First-principles data

Formula	Case	Functional	Remark	Ground-state intrinsic atomic orbital charge q$_{IAO}$ of S [e]
amorphous Al2O3 on amorphous InGaZnO4	added S atom (bonded to 3 O at 1.48 to 1.54 Å and 1 In at 2.57 Å; 0.9 Å into the amorphous InGaZnO4 from the interface) at an O vacancy with added S (charge +6; 0.9 Å into the amorphous InGaZnO4 from the interface) in a stack	HSE06	one small model of the interface; includes a wider rearrangement of the stack; an unsure alignment; atoms move off their sites	1.86